Formula & Space group & System & Functional & Result \\
\hline
triclinic Mo6 Se8 V1 & #1 & - & r2SCAN meta-GGA & formation energy -0.64 eV per atom \\
Cu15B16Se31(OH) & P1 & - & r²SCANh & density 5.56 g/cm³ \\
monoclinic Ag8 F48 Po1 V7 & #12 & - & r2SCAN meta-GGA & volume 15.3 Å³ per atom \\
tetragonal beryllium monosulfide & #136 & - & r2SCAN meta-GGA & magnetic moment 0.00 μB per atom \\
cubic Au4 In8 Li1 Rh3 & #221 & - & r2SCAN meta-GGA & volume 18.1 Å³ per atom \\
monoclinic Cu2 Hg1 In2 S5 & #8 & (100)-oriented surface & r2SCAN meta-GGA & surface energy 0.52 J/m² \\
tetragonal Ca13 Cd4 O17 & #123 & - & r2SCAN meta-GGA & density 4.23 g/cm³; energy above competing phases 65 meV/atom; cohesive energy 5.05 eV/atom \\
hexagonal ordered GaSe0.25S0.75 & #194 & - & r²SCAN+rVV10 & density 4.21 g/cm³; energy above competing phases 4 meV/atom; cohesive energy 3.75 eV/atom \\